antifluorite potassium selenide (No. 225) by HSE => calculated energy band gap 3.0 eV
KSn(SO4)F (P-1) by r²SCAN+rVV10, calibrated => isomer shift δ(¹¹⁹Sn) 3.67 mm/s
ZrNF (R-3m) by r²SCAN+D4 => ΔHf -2.8 eV atom⁻¹
hexagonal sodium magnesium antimonide NaMgSb (No. 186) by r²SCAN => net magnetization 0.0 μB per atom
trigonal Ge2 H1 Si1 (No. 147) by r²SCAN+rVV10 => mass per unit volume 4.00 g cm⁻³, cohesive energy per atom 3.79 eV atom⁻¹
tetragonal B2 Se4 Zn1 (No. 82) by r²SCAN (remark: without LO-TO splitting) => highest-frequency Γ mode without LO–TO splitting 597 cm-1
monoclinic BaTeO₃ (barium tellurite) (No. 11) by r²SCAN => m*_DOS,e 4.36 m0, minimum directional electron effective mass 1.45 m0, effective electron mass mn* in the direction of largest mass 10.58 m0, interband spacing to the next-higher band at the electron band edge 1.25 eV, m*_DOS,h 5.27 m0, lowest hole effective mass in any crystal direction 0.65 m0
Ca2MgGaN3 (Cm) by r²SCAN => mass per unit volume 3.62 g cm⁻³, cohesive energy per atom 4.23 eV atom⁻¹